r2SCAN predicts that Y$_{3}$CF$_{3}$ [R$\bar{3}$] has a Drude plasma frequency of 1.98 eV, a root mean square (RMS) electron velocity on the Fermi surface of 2.28 ×10⁵ m/s, a ρ$_{0}$ × λ of 31.8 ×10⁻¹⁶ Ω m², an ω$_{p}$,min of 1.26 eV, a maximum plasma frequency of 2.25 eV and a ρλ product along the best axis of 25.2 ×10⁻¹⁶ Ω m².
r2SCAN predicts that MgFe$_{4}$Rh$_{5}$ [P4/mmm] has a Fe 3d partial density of states at the Fermi level per eV per Fe atom of 0.71 and a Rh 4d partial density of states at the Fermi level per eV per Rh atom of 0.18.
r2SCAN gives the 99Ru Mössbauer effect in Ca$_{2}$RuZnN [P4/mmm] an isomer shift at Ru nuclei with respect to a metallic Ru absorber of -0.03 mm/s, an e²qQ for Ru of -1.54 mm/s, a V$_{zz}$(Ru) of -19.9 ×10²¹ V/m² and an asymmetry parameter of the electric field gradient at Ru of 0.00.
r2SCAN predicts that Ca$_{7}$Mg$_{2}$N$_{6}$ [C2/m] has a 11 component of the elastic stiffness tensor in Voigt notation of 112 GPa, a 12 component of the elastic stiffness tensor in Voigt notation of 60.9 GPa, a 13 component of the elastic stiffness tensor in Voigt notation of 54.1 GPa, a 22 component of the elastic stiffness tensor in Voigt notation of 142 GPa, a 23 component of the elastic stiffness tensor in Voigt notation of 63.7 GPa and a 33 component of the elastic stiffness tensor in Voigt notation of 132 GPa.
r²SCAN+U gives Rb$_{4}$SrMn$_{3}$F$_{12}$ [Im$\bar{3}$m] an electron band mass of 0.50 m0.
r2SCAN gives ZrSnTe [P4/nmm] an interband ε$_{2}$ at 3 eV of 19 and an interband ε$_{2}$ at 5 eV of 13.
r²SCAN shifted to the HSE06 gap gives LiNbFeSn [F$\bar{4}$3m] a n$_{∞}$ of 4.88, an ion-clamped dielectric constant of 23.8, a refractive index n (λ = 589 nm) of 6.63, a direct-transition absorption onset at α = 1 × 10⁴ cm⁻¹ of 1.77 eV, a calculated absorption onset energy minus bandgap of 0.60 eV and a direct-transition absorption onset at α = 10 × 10⁴ cm⁻¹ of 1.84 eV.
r2SCAN gives MgPdPtIn [F-43m] a 11 component of the elastic stiffness tensor in Voigt notation of 145 GPa, a 12 component of the elastic stiffness tensor in Voigt notation of 133 GPa and a 44 component of the elastic stiffness tensor in Voigt notation of 72.2 GPa.